BaZnAs2O7 (P21/c) | r2SCAN | electron mass (at 23° from a) 0.49 m_e | electron mass (across that direction) 0.44 m_e
MgAl2O4 (No. 8) | r2SCAN | electron mass (along a) 0.41 m_e | electron mass (along b) 0.41 m_e | electron mass (normal to the ab plane) 0.50 m_e